First-principles data

According to harmonic transition-state theory on RPBE//rev-vdW-DF2, the surface reaction CH₃C(C)O(ads) + O(ads) → CH₂C(C)O(ads) + OH(ads) on Ru(101̄5) has a base-10 logarithm of the per-site forward rate constant in s⁻¹ at 200 °C and unit coverages of 0.1, a base-10 logarithm of the per-site forward rate constant in s⁻¹ at 300 °C and unit coverages of 2.3, a base-10 logarithm of the per-site forward rate constant in s⁻¹ at 400 °C and unit coverages of 3.8 and a log10 of the reverse rate coefficient in s⁻¹ per surface site at 300 °C, for unit coverages of the reacting species of 2.6. At the harmonic transition-state theory on rev-vdW-DF2 level, the surface reaction CO(ads) → C(ads) + O(ads) on Mo(110) with CO preadsorbed at a coverage of 12.5 nm⁻² (lateral cell area: 1.12 nm²) (remark: this method missed its lab check on clean surfaces' barriers; the barrier may be too high, as the path starts above the reactants' lowest state) shows a log10 k_f(200 °C) in s⁻¹ of -4.4, a log10 k_f(300 °C) in s⁻¹ of -1.5, a log10 k_f(400 °C) in s⁻¹ of 0.6, a log10 of the reverse rate coefficient in s⁻¹ per surface site at 300 °C, for unit coverages of the reacting species of -7.7 and a log10 of the reactive uptake coefficient at 300 °C, excluding site blocking by the layer of -8.6.